Computed values

compound & space group & case & functional & result \\
\hline
Y2InGaO6 & P-6m2 & +2% biaxial strain in the (0001) plane, other dimensions held & MACE-MPA-0 (machine-learned potential) & strain-induced change in total energy 10.79 meV/atom; ⟨σ$_{∥}$⟩ (tension positive) 5.975 GPa \\
HfZr$_{2}$N$_{3}$ & P$\bar{6}$m2 & - & PET-OMat-S (machine-learned potential) & mean atomic volume 12.0 Å3/atom \\
Ge$_{3}$C & Cm & - & PET-OMat-S (machine-learned potential) & K$_{0}$ 85 GPa \\
Y$_{2}$GaN$_{3}$ & I4/mmm & - & WC & elastic-constant Debye temperature T$_{D}$ 584.6 K \\